crystal, symmetry, case, functional, remark, l = 1 component of the spin population in the atom's PAW sphere [electrons]
quartz (SiO2), P3_221, "nearest-neighbor Ge_Si–H_i pair, charge 0, spin 1/2, about C1 symmetry, nucleus: O with 1 Si at 1.60 Å and 1 Ge at 1.74 Å, 1.74 Å from the atom with the most spin", HSE, this charge is never the stable one, 0.071
monoclinic HfO2, P21/c, "interstitial F next to interstitial H, charge +1, spin 1/2, about C1 symmetry, nucleus: O with 3 Hf at 2.07 to 2.16 Å and 1 O at 2.23 Å, 2.23 Å from the atom with the most spin", HSE, -, 0.179
corundum (Al2O3), -, "As_Al center, charge +1, spin 1/2, about C3 symmetry, nucleus: O with 3 Al at 1.87 to 1.99 Å and 1 As at 1.93 Å, 1.93 Å from the atom with the most spin, mean of 3 alike", HSE, this charge is never the stable one, 0.116
beta-Si3N4, P6_3/m, "Mg_Si center, charge 0, spin 1, about Cs symmetry, nucleus: N with 3 Si at 1.74 to 1.77 Å, 2.84 Å from the atom with the most spin, mean of 2 alike", HSE, -, 0.065
m-ZrO2, -, "Ti_Zr center, charge +2, spin 1, about C1 symmetry, nucleus: O with 3 Zr at 2.04 to 2.16 Å, 2.78 Å from the atom with the most spin", HSE, "a lower, rearranged state exists", 0.026
monoclinic indium gallium zinc oxide (InGaZnO4), P2/m, "V_Zn center, Ga and Zn ordered in rows, charge +1, spin 1/2, about C1 symmetry, nucleus: O with 1 O at 1.32 Å, 1 Ga at 2.03 Å and 1 Zn at 2.18 Å, 1.32 Å from the atom with the most spin", HSE, the state is in doubt, 0.286
hexagonal GaN, -, "Fe_Ga center, charge 0, spin 5/2, about C3v symmetry, nucleus: N with 3 Ga at 1.95 Å and 1 Fe at 1.97 Å, 1.97 Å from the atom with the most spin", HSE, -, 0.098